{"formula": "SrBiFeNbO6", "sg": "R3", "xc": "r2SCAN meta-GGA", "magnetic moment per atom [μB/atom]": 0.40}
{"formula": "rhombohedral SrZrN2", "sg": "R-3m", "xc": "DFT-LDA", "ΔHf [eV atom⁻¹]": -1.98}